Formula, Space group, System, Theory, Remark, Result
YZr3, Pm-3m, -, DFT-PBE, without LO-TO splitting, highest Γ-point phonon frequency 162 cm⁻¹
Fe2Co3Ni3, Pmc2_1, under +3.6% shear between [001] and [010], DFT-PBEsol, -, mean nearest-neighbour (NN) spacing 2.439 angstrom; minimum first-shell distance around Co 2.423 angstrom; maximum distance from Co to its first-shell neighbors 2.501 angstrom